Simulation summary

Compound & Symmetry & System & Method & Remark & Result \\
\hline
Sn2WMoS8 & P3m1 & -0.5% uniaxial strain along [1-100] & MACE-MPA-0+D3(BJ) (machine-learned potential) & doubtful & V/N 19 Å3/atom \\
MnMg2Cl6 & C2/m, #12 & moments aligned ferromagnetically & rev-vdW-DF2 & - & E_f -1.8 eV per atom \\